Simulation summary

We ran GGA-PBEsol on the (0001) Co9MoTa2 surface in R-3m (12.3 Å slab) and found that its work function is 5.02 eV.
We ran r²SCAN on ZrSnS4 in P2/m and found that its theoretical electronic gap between occupied and empty levels is 0.000 eV.
We ran PBE+D3(BJ) on an ultrathin sheet of stibnite S3Sb2 in Pnma (3 layers thick) and found that its theoretical band gap is 1.21 eV. As measured, bulk S3Sb2 (orthorhombic, Pnma) has a band gap of 1.72 eV (298 K, direct).
We ran GGA-PBE on the (100) Ag2Y surface in I4/mmm (9.1 Å slab) and found that its electronic DOS in a window of about ±0.2 eV centered on the Fermi energy is 0.600 states/eV per atom.